BaHfMoO6 in F-43m was studied in GGA-PBE (remark: doubtful), where its electron effective mass equals 0.52 m0.